Calculated properties

Task: estimate the PBE result for LiAgNb₂O₆ in #146.
Answer: energy of mixing from AgNbO3 and LiNbO3 in the R-3 structure 18.61 meV/atom